MgCuO2 (#141), (001) face, 9.1 Å thin film / LDA / WF: 4.87 eV
IrAl, (110) film, about 11 Å thick, with Zr for the outermost Al / r²SCAN / WF: 3.89 eV